At the optB88-vdW//r²SCAN+rVV10 level, the reaction [C2H3O2]* + Ru(chd)(CO)3 → [C2H3O2]Ru(chd)(CO)2* + CO (Ru(chd)(CO)3 = tricarbonyl(1,3-cyclohexadiene)ruthenium) at a full inhibitor layer of acetic acid (bound by AcOH + NH2* → C2H3O2* + NH3; 4.3 per nm²), less one molecule per cell, on NH₂/NH-terminated amorphous Si₃N₄ (4.3 NH₂/nm², 4.3 NH/nm²) (simulation cell cross-section 1.16 nm²) (remark: not checked against measurements; its edge-sharing tetrahedra may be unusually reactive; one patch of a glass that a learned potential made; the slab has a lower form) shows a reaction energy (from the separated reactants to the adsorbed products) of 0.47 eV.

At the PBE0-D3(BJ) on r²SCAN+rVV10 geometries level, one N2 molecule in carbon-doped oxide (SiCOH) with one CH3 for every three Si (amorphous Si₃₀C₁₀O₅₅H₃₀ model) (at the migration bottleneck of one glass model, centred 1.83 Å from the nearest atom before gas insertion, tightest contact 2.46 Å from guest N to host H) (remark: not checked against measurements; the glass is a bond-switching model) shows a barrier to permeation (highest point of the easiest path through the glass, relative to the free gas) of 0.41 eV and a barrier to diffusion (highest point of the easiest path through the glass, relative to the lowest site) of 0.64 eV.

According to rev-vdW-DF2//r²SCAN+rVV10, NH₃ adsorbed at the bare (001) face of monoclinic HfO₂ (undissociated, 0.95 molecules/nm²) (remark: the surface is metastable, as it has a lower form) has an adsorption energy (negative if bound) of -1.45 eV.

According to transition-state theory on CCSD(T)//PBE0-D3(BJ), the gas-phase reaction SiMeCl3 + H2O → SiMeCl2(OH) + HCl (remark: not checked against measurements; the barrier from the reactants' complex may be much higher) has a log10 of the rate per molecule in s⁻¹ under 100 Pa of the co-reactant (200 °C) of -7.0, a log10 of the rate per molecule in s⁻¹ under 100 Pa of the co-reactant (300 °C) of -5.4 and a log10 of the rate per molecule in s⁻¹ under 100 Pa of the co-reactant (400 °C) of -4.2.

According to scalar-relativistic Hartree-Fock, an isolated pair of neutral I and Re atoms (lowest electronic state found, relative to the separate atoms) (remark: not checked against measurements) has an interaction energy (0.4 Å apart) of 8537.7 eV, an interaction energy (0.45 Å apart) of 5921.9 eV, an interaction energy (0.5 Å apart) of 4249.0 eV, an interaction energy (0.6 Å apart) of 2351.0 eV, an interaction energy (0.7 Å apart) of 1357.9 eV and an interaction energy (0.8 Å apart) of 809.8 eV.

At the HSE06 on r²SCAN geometries level, glide on (0001) with slip vector 1/3[11̄00] in carborundum (P6₃mc) (6H polytype, glide set, n = 10×10²⁰ cm⁻³ (free electrons)) (remark: not checked against measurements) shows a unstable stacking fault energy (relaxed only along the normal) of 3101 mJ/m² and a fault energy after the whole slip (relaxed only along the normal) of -26.1 mJ/m².

At the rev-vdW-DF2 level, SiCl₃* dissociation to SiCl₂* + Cl* at the (211) surface of rhodium (remark: this method missed its lab check; no saddle was found on the path) shows an energy of the proposed path's top above the adsorbed reactant of 0.09 eV.

At the ωB97M-V//ωB97X-D3(BJ) level, allyl cation formation by electron impact in the gas phase (e + Ga(C3H5) → C3H5⁺ + Ga + 2e) (remark: not checked against measurements) shows a thermochemical threshold energy at 0 K of 10.26 eV.

According to DFT-HSE06, interstitial F in a stack of orthorhombic Hf0.5Zr0.5O2 between TiN(111) electrodes with 5.6 more O per nm² (interface 1, 2.4 Å from the electrode's surface plane, 6.3×10¹³ /cm²) (remark: one site in one model; run without spin; only its sign was checked against measurements) has a shift of the electron barrier (positive if the effective work function rises) of 0.19 eV.

At the r²SCAN+rVV10 level, Pca2₁ ZrO₂ with Sc on 3.12% and Ta on 3.12% of the cation sites (zero stress, single Zr₃₀ScTaO₆₄ SQS, single domain, axis 1 ∥ long axis, axis 3 ∥ P (fluorite reference)) (remark: not checked against measurements) shows an elastic constant C44 of 88 GPa, an elastic constant C55 of 89 GPa and an elastic constant C66 of 126 GPa.

According to r²SCAN with a full core hole, an O atom (neighbours Zn at 1.89 Å (which has 4 O), Zn at 1.92 Å (4 O), Zn at 2.03 Å (4 O), Ga at 2.07 Å (5 O)) in non-crystalline In–Ga–Zn oxide with [In]:[Ga]:[Zn] = 1:3:2 (defect-free, melt-quenched sample 4, broadened by 1 eV, energy scale aligned to the experimental peak of ZnO) (remark: not checked against measurements; a learned potential made the glass) has a peak cross-section of the O K-edge absorption (1st of 3 peaks) of 1.05 Mb, a peak cross-section of the O K-edge absorption (2nd of 3 peaks) of 0.76 Mb and a peak cross-section of the O K-edge absorption (3rd of 3 peaks) of 0.76 Mb.

According to optB88-vdW//rev-vdW-DF2, the reaction Sc(cyclo[CCHCHCHCH])CpCl* → ScCpCl* + cyclo[CCHCHCHCH]* on Al/Sc-terminated Al3Sc(111) (remark: the same calculation in rev-vdW-DF2 missed its lab check) has an activation barrier from the adsorbed reactant of 0.65 eV.